Relaxed structures from a DFT study of Cr on Si's site at the C core of the 90° Shockley partial in SiC (F-43m)

They can include metastable forms and reference structures, such as a clean host or a free molecule. Learned potentials proposed many of the starting structures, and made any amorphous part.

The defect in the dipole's cell (C288CrSi287, charge -2, net moment 3.9 μB), relaxed in r2SCAN:
576
Lattice="15.0888 -15.1411 0.0158 16.9147 15.1411 -0.0209 0 0 12.3218" pbc="T T T"
C 8.446 -7.87 0.009
C 15.643 -5.363 0.005
C 20.923 -5.387 0.008
Si 22.695 -4.786 0.024
Si 6.601 -4.693 0.007
Si 17.43 -4.731 0.005
C 22.743 -2.913 0.027
C 27.829 -2.903 0.01
C 6.524 -2.801 0.003
C 17.536 -2.845 0.004
Si 2.872 -2.195 0.008
Si 14.034 -2.196 0.003
Si 19.339 -2.22 0
C 2.614 -0.307 0.029
C 14.297 -0.313 0.005
Si 0.807 0.323 0.001
Si 6.051 0.361 0.014
C 16.285 2.213 0
Si 18.091 2.839 -0.001
Si 12.83 2.897 0.001
C 18.16 4.734 0.001
C 23.556 4.698 0.008
C 12.87 4.764 0.006
Si 19.959 5.349 0.004
Si 25.356 5.343 -0.004
Si 14.634 5.377 0.003
C 9.339 7.241 -0.001
C 14.637 7.257 0.006
C 19.97 7.253 -0.001
Si 11.102 7.857 0.021
Si 16.402 7.888 -0.001
Si 21.759 7.888 0.002
C 11.074 9.721 0.049
C 16.362 9.776 -0.006
C 21.731 9.793 -0.008
Si 12.817 10.366 0.007
Si 18.126 10.409 -0.01
C 18.028 12.3 -0.018
Si 14.457 12.915 -0.019
Si 10.918 0.497 0.138
Si 23.58 2.756 0.058
Si 24.502 -2.297 0.16
C 25.054 -0.488 0.472
Si 8.818 0.503 1.164
C 26.542 -0.469 1.312
C 9.409 -2.731 1.447
C 13.052 -12.93 1.54
Si 14.812 -12.293 1.545
C 14.739 -10.404 1.545
C 20.031 -10.369 1.529
Si 11.139 -9.784 1.545
Si 16.505 -9.77 1.545
C 11.137 -7.872 1.542
C 16.489 -7.886 1.544
C 21.774 -7.885 1.539
Si 18.258 -7.251 1.544
Si 12.932 -7.245 1.545
C 18.286 -5.375 1.545
C 7.55 -5.293 1.543
C 12.967 -5.347 1.546
Si 20.06 -4.758 1.549
Si 9.368 -4.658 1.506
Si 14.771 -4.725 1.545
C 20.139 -2.886 1.546
C 14.878 -2.836 1.548
Si 16.696 -2.202 1.542
Si 11.339 -2.149 1.525
C 22.181 -0.44 1.528
C 16.94 -0.318 1.529
Si 18.774 0.306 1.505
Si 30.163 0.317 1.507
C 3.261 2.229 1.53
C 13.653 2.221 1.542
C 18.973 2.198 1.53
C 8.451 2.317 1.465
Si 15.433 2.849 1.541
Si 20.817 2.791 1.534
Si 26.275 2.772 1.53
Si 4.984 2.904 1.515
Si 10.205 2.945 1.525
C 15.5 4.738 1.542
C 20.857 4.705 1.54
C 26.269 4.705 1.529
C 10.222 4.794 1.538
Si 6.698 5.401 1.507
Si 11.993 5.381 1.544
Si 17.281 5.366 1.54
C 17.293 7.26 1.539
C 22.67 7.255 1.543
Si 13.747 7.876 1.546
Si 19.075 7.889 1.537
C 13.71 9.753 1.546
C 19.041 9.788 1.532
Si 15.458 10.398 1.533
Si 20.821 10.431 1.531
C 15.364 12.284 1.52
Si 17.103 12.932 1.52
C 16.881 14.823 1.515
Si 23.545 -7.292 1.552
Si 7.546 -7.227 1.553
C 23.534 -5.447 1.564
Si 25.276 -4.819 1.627
C 3.823 -2.812 1.552
Si 21.917 -2.282 1.568
Si 26.93 -2.31 1.555
Si 5.61 -2.144 1.565
C 5.335 -0.256 1.611
C 11.76 -0.297 1.59
Si 3.48 0.343 1.56
Si 13.506 0.329 1.561
C 24.466 2.2 1.596
Si 22.666 5.325 1.556
C 11.989 7.244 1.555
C 25.231 -2.972 1.719
Cr 24.095 0.189 2.028
C 9.095 -0.277 2.893
Si 8.602 -2.104 3.02
C 29.264 -0.331 3.006
Si 21.375 0.242 3.028
Si 27.375 0.28 2.961
Si 7.581 2.946 3.013
C 7.581 4.799 3.042
Si 14.452 12.921 3.05
C 15.715 -12.926 3.084
Si 17.464 -12.286 3.089
C 12.054 -10.415 3.083
C 17.395 -10.404 3.085
Si 13.834 -9.779 3.084
Si 19.149 -9.761 3.08
C 8.444 -7.876 3.091
C 13.823 -7.885 3.084
C 19.128 -7.893 3.083
Si 15.605 -7.254 3.084
Si 20.892 -7.278 3.082
Si 10.238 -7.225 3.079
C 15.641 -5.367 3.085
C 20.894 -5.427 3.09
C 10.257 -5.299 3.068
Si 22.659 -4.851 3.101
Si 12.08 -4.701 3.085
Si 17.426 -4.734 3.085
Si 6.653 -4.636 3.09
C 22.647 -3.037 3.112
C 17.528 -2.851 3.083
C 27.837 -2.897 3.094
C 12.163 -2.804 3.096
C 6.644 -2.668 3.089
Si 2.864 -2.198 3.084
Si 14.026 -2.189 3.091
Si 19.32 -2.226 3.081
C 2.622 -0.306 3.083
C 14.3 -0.309 3.112
C 19.547 -0.34 3.064
Si 0.819 0.324 3.065
Si 10.871 0.348 3.091
Si 16.109 0.321 3.087
C 21.684 2.145 3.091
C 11.019 2.238 3.06
C 16.292 2.212 3.079
C 27.245 2.177 3.052
C 5.824 2.35 3.066
Si 23.566 2.734 3.141
Si 18.098 2.836 3.072
Si 29.03 2.824 3.054
Si 12.796 2.854 3.076
C 12.85 4.736 3.083
C 18.166 4.734 3.077
C 23.557 4.683 3.118
Si 25.358 5.334 3.075
Si 9.345 5.398 3.074
Si 14.624 5.363 3.082
Si 19.966 5.351 3.078
C 9.338 7.249 3.083
C 14.63 7.246 3.083
C 19.98 7.263 3.076
Si 11.106 7.85 3.099
Si 16.398 7.882 3.078
Si 21.774 7.903 3.079
C 11.085 9.701 3.123
C 16.358 9.772 3.073
C 21.762 9.83 3.071
Si 12.818 10.364 3.09
Si 18.123 10.406 3.07
C 18.023 12.297 3.06
Si 6.016 0.5 3.213
Si 24.312 -2.336 3.311
C 23.738 -0.608 3.98
Si 8.109 0.509 4.249
C 22.226 -0.526 4.485
C 26.709 -0.385 4.544
C 8.44 2.319 4.548
C 13.039 -12.936 4.616
Si 14.807 -12.299 4.623
C 14.735 -10.409 4.625
C 20.03 -10.366 4.629
Si 11.148 -9.779 4.623
Si 16.502 -9.774 4.625
C 11.139 -7.871 4.619
C 16.485 -7.89 4.625
C 21.777 -7.885 4.623
Si 18.254 -7.257 4.623
Si 23.546 -7.287 4.64
Si 7.544 -7.23 4.631
Si 12.933 -7.246 4.622
C 12.968 -5.351 4.621
C 18.277 -5.383 4.627
C 23.543 -5.438 4.65
C 7.548 -5.298 4.629
Si 20.049 -4.774 4.627
Si 9.364 -4.662 4.62
Si 14.771 -4.728 4.625
C 20.108 -2.91 4.632
C 3.805 -2.831 4.619
C 14.881 -2.842 4.625
C 9.401 -2.734 4.618
Si 21.872 -2.344 4.637
Si 26.949 -2.276 4.627
Si 16.694 -2.204 4.623
Si 5.574 -2.145 4.625
C 16.936 -0.32 4.624
Si 3.418 0.335 4.642
Si 13.442 0.34 4.647
Si 18.742 0.31 4.605
Si 30.145 0.312 4.563
C 3.255 2.228 4.619
C 13.641 2.222 4.621
C 18.958 2.202 4.616
Si 15.431 2.845 4.618
Si 20.791 2.808 4.614
Si 26.335 2.806 4.627
Si 4.98 2.909 4.618
Si 10.199 2.899 4.598
C 15.498 4.736 4.621
C 20.847 4.716 4.622
C 26.281 4.714 4.614
C 10.218 4.765 4.609
Si 22.654 5.335 4.636
Si 6.7 5.398 4.594
Si 11.987 5.37 4.625
Si 17.281 5.362 4.617
C 11.987 7.236 4.636
C 17.291 7.256 4.617
C 22.666 7.26 4.624
Si 13.747 7.869 4.625
Si 19.072 7.884 4.616
C 13.712 9.744 4.624
C 19.037 9.78 4.609
Si 15.458 10.397 4.612
Si 20.815 10.421 4.609
C 15.364 12.288 4.596
Si 17.105 12.932 4.596
C 16.886 14.825 4.578
Si 25.301 -4.834 4.684
C 25.285 -2.996 4.741
Si 11.297 -2.153 4.652
C 5.163 -0.282 4.679
C 11.578 -0.268 4.694
C 24.563 2.137 4.734
Si 24.959 0.244 5
C 7.825 -0.283 5.96
C 10.27 -5.327 6.148
Si 8.321 -2.137 6.092
C 19.608 -0.342 6.12
C 29.358 -0.338 6.118
Si 21.473 0.241 6.071
Si 27.557 0.261 6.075
C 21.687 2.149 6.141
C 5.875 2.256 6.143
Si 29.041 2.83 6.148
Si 7.591 2.932 6.101
C 7.58 4.787 6.128
Si 9.347 5.384 6.149
Si 18.126 10.408 6.149
C 18.028 12.299 6.141
Si 14.466 12.909 6.139
C 15.71 -12.926 6.165
Si 17.458 -12.284 6.169
C 12.054 -10.414 6.165
C 17.395 -10.398 6.166
Si 13.834 -9.777 6.166
Si 19.148 -9.743 6.162
C 8.442 -7.88 6.172
C 13.821 -7.883 6.165
C 19.135 -7.872 6.164
Si 15.605 -7.253 6.166
Si 20.905 -7.255 6.163
Si 10.239 -7.239 6.16
C 15.639 -5.365 6.167
C 20.925 -5.386 6.17
Si 22.7 -4.788 6.187
Si 6.6 -4.694 6.168
Si 12.089 -4.713 6.161
Si 17.425 -4.734 6.166
C 22.752 -2.909 6.193
C 27.843 -2.916 6.166
C 6.524 -2.802 6.164
C 12.193 -2.824 6.161
C 17.525 -2.848 6.168
Si 2.872 -2.196 6.167
Si 14.032 -2.198 6.165
Si 19.321 -2.223 6.161
C 2.615 -0.308 6.188
C 14.294 -0.314 6.166
Si 0.81 0.322 6.158
Si 16.096 0.323 6.155
Si 6.051 0.361 6.175
C 16.284 2.212 6.16
C 27.269 2.158 6.157
C 11.075 2.343 6.154
Si 18.089 2.839 6.155
Si 23.54 2.751 6.212
Si 12.83 2.897 6.161
C 18.159 4.734 6.16
C 23.549 4.682 6.18
C 12.87 4.764 6.166
Si 19.957 5.35 6.161
Si 25.35 5.331 6.156
Si 14.634 5.376 6.163
C 9.341 7.237 6.16
C 14.637 7.256 6.165
C 19.969 7.253 6.159
Si 11.105 7.849 6.182
Si 16.402 7.887 6.158
Si 21.758 7.887 6.161
C 11.082 9.707 6.21
C 16.362 9.776 6.153
C 21.73 9.792 6.152
Si 12.823 10.356 6.165
Si 24.52 -2.309 6.315
Si 10.918 0.496 6.299
C 25.086 -0.493 6.805
Si 8.818 0.502 7.325
C 26.607 -0.491 7.489
C 9.408 -2.732 7.608
C 8.452 2.317 7.626
C 13.056 -12.933 7.699
Si 14.815 -12.293 7.705
C 14.739 -10.405 7.705
C 20.032 -10.368 7.69
Si 11.129 -9.802 7.706
Si 16.506 -9.769 7.706
C 11.129 -7.885 7.703
C 16.49 -7.885 7.705
C 21.776 -7.885 7.7
Si 12.927 -7.251 7.707
Si 23.547 -7.295 7.713
Si 7.544 -7.23 7.713
Si 18.26 -7.249 7.705
C 12.963 -5.352 7.707
C 18.288 -5.37 7.706
C 23.541 -5.45 7.723
C 7.548 -5.295 7.704
Si 20.064 -4.753 7.709
Si 9.367 -4.66 7.667
Si 14.768 -4.728 7.707
C 20.144 -2.872 7.705
C 3.822 -2.811 7.712
C 14.874 -2.837 7.711
Si 21.921 -2.275 7.719
Si 26.963 -2.33 7.716
Si 11.339 -2.15 7.686
Si 16.689 -2.203 7.706
Si 5.609 -2.144 7.726
C 22.165 -0.386 7.661
C 16.93 -0.318 7.695
Si 3.479 0.343 7.721
Si 13.506 0.328 7.723
Si 18.752 0.31 7.67
Si 30.176 0.314 7.663
C 3.262 2.229 7.691
C 13.653 2.221 7.703
C 18.963 2.2 7.693
Si 26.266 2.728 7.703
Si 15.433 2.849 7.703
Si 20.798 2.8 7.695
Si 4.984 2.904 7.676
Si 10.205 2.944 7.686
C 15.5 4.738 7.703
C 20.85 4.709 7.702
C 26.245 4.669 7.692
C 10.223 4.792 7.7
Si 22.656 5.329 7.72
Si 6.699 5.401 7.668
Si 11.994 5.379 7.706
Si 17.281 5.366 7.701
C 11.991 7.24 7.718
C 17.292 7.26 7.7
C 22.667 7.255 7.703
Si 13.749 7.873 7.707
Si 19.074 7.889 7.698
C 13.713 9.749 7.708
C 19.04 9.788 7.693
Si 15.461 10.395 7.694
Si 20.82 10.431 7.691
C 15.37 12.281 7.68
Si 17.107 12.93 7.68
C 16.89 14.822 7.672
Si 25.289 -4.835 7.784
C 5.335 -0.256 7.771
C 11.76 -0.298 7.751
C 24.382 2.112 7.805
C 25.261 -2.994 7.867
Si 23.913 0.232 8.034
C 9.095 -0.277 9.053
Si 27.422 0.27 9.11
C 15.717 -12.926 9.245
Si 17.465 -12.285 9.25
C 12.053 -10.418 9.243
C 17.396 -10.402 9.245
Si 13.835 -9.779 9.244
Si 19.15 -9.759 9.241
C 13.823 -7.885 9.244
C 19.131 -7.889 9.243
Si 15.606 -7.253 9.245
Si 20.895 -7.273 9.242
Si 10.236 -7.227 9.241
C 15.643 -5.365 9.245
C 20.901 -5.419 9.248
C 10.256 -5.3 9.229
Si 12.079 -4.702 9.246
Si 17.429 -4.732 9.246
C 17.532 -2.848 9.244
C 6.644 -2.667 9.25
Si 2.865 -2.198 9.246
Si 19.323 -2.222 9.244
Si 8.602 -2.104 9.181
C 2.622 -0.306 9.245
C 19.548 -0.335 9.225
C 29.293 -0.334 9.163
Si 0.82 0.324 9.227
Si 21.346 0.265 9.196
C 11.019 2.238 9.221
C 16.291 2.213 9.242
C 27.252 2.17 9.211
C 5.824 2.351 9.227
Si 18.095 2.839 9.239
Si 29.034 2.824 9.212
Si 7.581 2.946 9.174
Si 12.796 2.853 9.239
C 12.85 4.736 9.246
C 18.164 4.736 9.24
C 7.582 4.799 9.203
Si 25.352 5.332 9.239
Si 9.346 5.398 9.235
Si 14.624 5.363 9.244
Si 19.963 5.354 9.243
C 9.339 7.249 9.245
C 14.63 7.247 9.247
C 19.979 7.264 9.238
Si 16.398 7.882 9.241
Si 21.772 7.907 9.239
C 16.358 9.772 9.236
C 21.761 9.833 9.231
Si 18.123 10.406 9.232
C 18.023 12.297 9.222
Si 14.462 12.918 9.213
C 8.442 -7.879 9.251
Si 22.667 -4.846 9.256
Si 6.652 -4.635 9.25
C 22.673 -3.022 9.254
C 27.848 -2.904 9.262
C 12.162 -2.804 9.257
Si 14.024 -2.189 9.254
C 14.299 -0.309 9.276
Si 10.871 0.348 9.252
Si 16.107 0.322 9.253
C 21.665 2.157 9.258
Si 23.537 2.764 9.336
C 23.548 4.69 9.278
Si 11.108 7.848 9.263
C 11.089 9.698 9.289
Si 12.824 10.36 9.254
Si 24.355 -2.349 9.42
Si 6.015 0.5 9.374
C 23.85 -0.515 9.873
Si 8.109 0.509 10.41
C 22.318 -0.505 10.576
C 26.757 -0.371 10.68
Si 30.148 0.312 10.729
C 8.44 2.32 10.709
C 16.887 14.826 10.743
C 13.042 -12.934 10.775
Si 14.809 -12.298 10.783
C 14.737 -10.408 10.785
C 20.03 -10.365 10.79
Si 11.151 -9.775 10.785
Si 16.504 -9.772 10.785
C 11.141 -7.868 10.78
C 16.488 -7.887 10.786
C 21.777 -7.883 10.783
Si 18.257 -7.252 10.784
Si 23.547 -7.283 10.8
Si 7.544 -7.227 10.792
Si 12.935 -7.244 10.783
C 18.284 -5.376 10.786
C 23.542 -5.433 10.807
C 7.549 -5.296 10.789
C 12.97 -5.35 10.781
Si 20.058 -4.765 10.787
Si 25.296 -4.822 10.842
Si 9.364 -4.661 10.78
Si 14.774 -4.726 10.786
C 20.133 -2.894 10.785
C 3.805 -2.83 10.781
C 14.885 -2.841 10.786
C 9.401 -2.733 10.779
Si 21.906 -2.33 10.78
Si 26.948 -2.263 10.787
Si 11.296 -2.152 10.813
Si 16.699 -2.202 10.785
Si 5.574 -2.145 10.786
C 5.162 -0.282 10.84
C 16.945 -0.318 10.787
Si 3.418 0.335 10.804
Si 13.442 0.34 10.809
Si 18.754 0.312 10.778
C 3.255 2.229 10.78
C 13.641 2.223 10.783
C 18.959 2.204 10.782
Si 15.43 2.846 10.781
Si 20.792 2.81 10.792
Si 26.342 2.815 10.782
Si 4.98 2.909 10.779
Si 10.199 2.9 10.759
C 15.498 4.736 10.783
C 20.847 4.718 10.787
C 26.284 4.721 10.773
C 10.218 4.766 10.771
Si 22.652 5.346 10.802
Si 6.7 5.4 10.754
Si 11.987 5.371 10.788
Si 17.281 5.363 10.781
C 11.987 7.237 10.801
C 17.291 7.257 10.78
C 22.665 7.267 10.782
Si 13.747 7.87 10.789
Si 19.073 7.884 10.779
C 13.712 9.746 10.791
C 19.037 9.781 10.771
Si 15.458 10.399 10.776
Si 20.815 10.422 10.771
C 15.364 12.289 10.763
Si 17.105 12.933 10.761
C 25.27 -2.976 10.893
C 11.577 -0.268 10.855
C 24.567 2.153 10.867
Si 25.002 0.271 11.068
C 7.825 -0.282 12.121
Si 27.544 0.281 12.236
C 15.709 -12.925 12.327
Si 17.458 -12.284 12.33
C 12.06 -10.406 12.325
C 17.395 -10.398 12.327
Si 13.838 -9.773 12.327
Si 19.148 -9.742 12.323
C 13.824 -7.879 12.325
C 19.135 -7.872 12.325
Si 15.608 -7.25 12.326
Si 20.904 -7.255 12.324
Si 10.242 -7.233 12.321
C 10.272 -5.322 12.309
Si 12.091 -4.71 12.322
C 12.195 -2.821 12.322
Si 8.322 -2.136 12.253
C 19.649 -0.341 12.274
C 29.348 -0.332 12.285
Si 21.566 0.242 12.255
Si 16.1 0.323 12.317
C 21.717 2.15 12.305
C 27.277 2.177 12.312
C 5.875 2.256 12.304
C 11.075 2.344 12.315
Si 29.045 2.837 12.305
Si 7.591 2.933 12.262
C 7.58 4.788 12.289
Si 9.347 5.387 12.31
